Computed values

[PBEsol] AgAlO2 (space group P63/mmc), +1% biaxial strain in the (0001) plane: energy relative to the unstrained cell = 2.192 meV/atom, mean in-plane stress, positive in tension = 3.492 GPa
[CHGNet 0.3.0 (machine-learned potential)] ScPtSb (space group F-43m), on the lattice of YPtSb (remark: without LO-TO splitting): highest zone-center phonon = 101 cm⁻¹
[r²SCAN] matlockite-type SrFBr (space group #129), -1% uniaxial strain along [110]: energy relative to the unstrained cell = 0.446 meV/atom, uniaxial stress, positive in tension = -0.579 GPa
[r²SCAN] AuCuSn2 (space group #156), -2.4% biaxial strain in the (0001) plane: strain normal to the (0001) plane = 1.778 %
[PBE] Nb3W4 (space group Cm), +4.5% shear strain between [010] and [001]: energy relative to the unstrained cell = 11.47 meV/atom, shear stress = 4.786 GPa
[optB88-vdW] ScInGa2N4 (space group #160) (remark: doubtful: it includes the strain energy of another functional's geometry): formation energy = -0.7 eV per atom
[LDA] InCu7O4 (space group #12), +1% uniaxial strain along [001], other dimensions held: electron effective mass = 0.22 electron masses
[PBE] FeCoPtNi (space group #47), +1.5% biaxial strain in the (001) plane: density of states within about 0.2 eV of the Fermi level = 0.771 states/eV per atom, mean Fermi velocity = 3.299 10⁵ m/s, spin polarisation near the Fermi level = -58.56 %, largest spin moment on one atom = 2.993 μB, energy relative to the unstrained cell = 4.806 meV/atom, mean in-plane stress, positive in tension = 4.377 GPa
[PBEsol] Sn2Ge3Se5 (space group #12), +2% biaxial strain in the (001) plane, other dimensions held: mean distance to the nearest neighbour = 2.801 Å, shortest distance from Sn to its first shell of neighbours = 2.860 Å, longest distance from Sn to its first shell of neighbours = 3.006 Å
[PBEsol] Li2TaNbO6 (space group #146), at 6 GPa: volume = 10 Å³ per atom
[PBEsol] Mg4SnSiO8 (space group #216): bulk modulus = 158 GPa
[TPSS] Mg2H2SnO5 (space group #44) (remark: doubtful: it includes the strain energy of another functional's geometry): formation energy = -1.8 eV per atom
[Tersoff (force field)] Ge9Si5 (space group #160): elastic constant C44 = 51.18 GPa, Poisson's ratio (Hill average) = 0.222, Vickers hardness (empirical estimate) = 8.584 GPa, longitudinal speed of sound in a polycrystal = 6.044 km/s, transverse speed of sound in a polycrystal = 3.615 km/s, elastic Debye temperature = 427.3 K
[r²SCAN] Ba2SrSn3O9 (space group #65) (remark: doubtful: it includes the strain energy of another functional's geometry): formation energy = -2.5 eV per atom
[HSE06] PbTi3O8 (space group Cmmm): calculated band gap = 2.5 eV
[MEAM (force field)] MnCoNi6 (space group #25): volume = 11 Å³ per atom